DFT results

Compound	Symmetry	Case	Functional	Remark	Result
quartz (O2Si)	P3_221	Cu_i–C_Si center, charge 0, spin 1/2, about C2 symmetry, nucleus: O with 2 Si at 1.62 to 1.63 Å, 4.26 Å from the atom with the most spin, mean of 2 alike	DD-PBE0 on HSE06 geometries	-	¹⁷O isotropic hyperfine coupling constant -1.42 MHz; anisotropic part b of the ¹⁷O hyperfine interaction (A∥ = a_iso + 2b) -0.72 MHz; nuclear quadrupole coupling constant of ¹⁷O -5.07 MHz; ∫(ρ↑ − ρ↓) dV over the atom's Voronoi cell 0.003 electrons
zircon-type HfO4Si	-	v_Si defect, charge -2, spin 1, about C2 symmetry, nucleus: O with 2 Hf at 1.93 to 1.98 Å, 2.58 Å from the atom with the most spin, mean of 2 alike	hybrid DFT (HSE06)	this charge is never the stable one	¹⁷O isotropic hyperfine coupling constant -7.58 MHz; anisotropic part b of the ¹⁷O hyperfine interaction (A∥ = a_iso + 2b) -2.12 MHz; nuclear quadrupole coupling constant of ¹⁷O 1.74 MHz; ηQ 0.15; ∫(ρ↑ − ρ↓) dV over the atom's Voronoi cell 0.033 electrons; PAW-sphere s spin population of the atom 0.002 electrons
monoclinic HfO2	P21/c	Mn on Hf's site, charge -2, spin 5/2, about C1 symmetry, nucleus: O with 2 Hf at 1.96 to 2.05 Å and 1 Mn at 2.09 Å, 2.09 Å from the atom with the most spin	hybrid DFT (HSE06)	-	¹⁷O isotropic hyperfine coupling constant -7.97 MHz; anisotropic part b of the ¹⁷O hyperfine interaction (A∥ = a_iso + 2b) -1.25 MHz; nuclear quadrupole coupling constant of ¹⁷O 0.43 MHz; ηQ 0.37; ∫(ρ↑ − ρ↓) dV over the atom's Voronoi cell 0.053 electrons; PAW-sphere s spin population of the atom 0.004 electrons
monoclinic O2Zr	-	Zr_i defect, charge +3, spin 1/2, about C1 symmetry, nucleus: O with 4 Zr at 2.03 to 2.25 Å, 2.03 Å from the atom with the most spin	PBEsol on HSE06 geometries	-	¹⁷O isotropic hyperfine coupling constant -0.47 MHz; anisotropic part b of the ¹⁷O hyperfine interaction (A∥ = a_iso + 2b) -4.06 MHz; nuclear quadrupole coupling constant of ¹⁷O -2.00 MHz; ∫(ρ↑ − ρ↓) dV over the atom's Voronoi cell 0.032 electrons
theta-Al2O3	-	v_Al defect, charge 0, spin 3/2, on the Al site with 4 O at a mean 1.77 Å, about C2 symmetry, nucleus: O with 4 Al at 1.81 to 2.03 Å, 2.63 Å from the atom with the most spin, mean of 4 alike	DD-PBE0 on HSE06 geometries	the ground state is unsure	¹⁷O isotropic hyperfine coupling constant -2.34 MHz; anisotropic part b of the ¹⁷O hyperfine interaction (A∥ = a_iso + 2b) -1.64 MHz; nuclear quadrupole coupling constant of ¹⁷O -1.00 MHz; ∫(ρ↑ − ρ↓) dV over the atom's Voronoi cell 0.025 electrons
alpha-quartz GeO2	P3121	vacancy of O next to interstitial H, charge 0, spin 1/2, about C1 symmetry, nucleus: O with 2 Ge at 1.73 to 1.78 Å, 3.97 Å from the atom with the most spin	DD-PBE0 on HSE06 geometries	this charge is never the stable one	¹⁷O isotropic hyperfine coupling constant -64.0 MHz; anisotropic part b of the ¹⁷O hyperfine interaction (A∥ = a_iso + 2b) -10.4 MHz; nuclear quadrupole coupling constant of ¹⁷O -6.98 MHz; ∫(ρ↑ − ρ↓) dV over the atom's Voronoi cell 0.061 electrons
rutile O2Sn	-	v_Sn–F_O center, charge -2, spin 1/2, about C1 symmetry, nucleus: O with 2 Sn at 2.07 to 2.10 Å, with the most spin	PBEsol on HSE06 geometries	-	¹⁷O isotropic hyperfine coupling constant -22.5 MHz; anisotropic part b of the ¹⁷O hyperfine interaction (A∥ = a_iso + 2b) -95.3 MHz; nuclear quadrupole coupling constant of ¹⁷O -8.32 MHz; ∫(ρ↑ − ρ↓) dV over the atom's Voronoi cell 0.661 electrons
O4SiZr	I4_1/amd	N_O defect, charge 0, spin 1/2, about Cs symmetry, nucleus: O with 1 Si at 1.63 Å and 2 Zr at 2.13 to 2.27 Å, 3.07 Å from the atom with the most spin, mean of 2 alike	hybrid DFT (HSE06)	-	¹⁷O isotropic hyperfine coupling constant -1.70 MHz; anisotropic part b of the ¹⁷O hyperfine interaction (A∥ = a_iso + 2b) -1.52 MHz; nuclear quadrupole coupling constant of ¹⁷O -2.70 MHz; ηQ 0.80; ∫(ρ↑ − ρ↓) dV over the atom's Voronoi cell 0.009 electrons; p contribution to the site's PAW-sphere spin magnetisation 0.007 electrons